SrIr₂As₂ in I4/mmm was studied in TM (remark: doubtful: it includes the strain energy of another functional's geometry), where its enthalpy of formation equals -0.61 eV per atom.